First-principles data

PtSnS<sub>2</sub>Se<sub>2</sub> in P3m1, trigonal
functional: PBE+D3(BJ)
volume: 21.7 Å³/atom

ordered PbZr<sub>0.5</sub>Ti<sub>0.5</sub>O<sub>3</sub> in Fm-3m, cubic
functional: PBE
volume: 13.5 Å³/atom